{"compound": "InAg2Hf", "space_group": "Fm-3m, cubic", "method": "DFT (LDA)", "volume per atom [Å³ per atom]": 17.9}